Simulation summary

OH-terminated m-HfO<sub>2</sub>(001) (7.6 bridging OH nm⁻²), O atom (bonded to H and C, and to Hf of the surface; donating an H bond to O) of intact adsorbed iPrOH, coverage 0.95 per nm² by PBEsol ΔSCF on r²SCAN+rVV10 geometries (remark: its lab check passed, but had no case like this) → O 1s binding energy (referenced to the vacuum level of the adsorbate-free surface, calibrated to one measured line) 538.33 eV, O 1s binding energy shift relative to the substrate peak 2.93 eV